Formula & Case & Functional & Remark & Surface energy (mean of both faces, relative to the equally strained crystal) [J/m2] & Energy relative to the bulk α (corundum, R-3c) phase without strain [meV per cation] & Energy of the equally strained crystal that it was cut from relative to the bulk α (corundum, R-3c) phase without strain [meV per cation] & Size of the vacuum-level shift from one face to the other [eV] \\
\hline
free-standing α-Al$_{2}$O$_{3}$(10$\bar{1}$0) slab (corundum, R$\bar{3}$c) with 12 cation layers & -2% biaxially strained bare slab, indexed to a 4.8 × 4.8 × 13.0 Å cell & PBEsol on r2SCAN+rVV10 geometries & not checked against measurements & 2.19 & 378.6 & 41.3 & 0.00 \\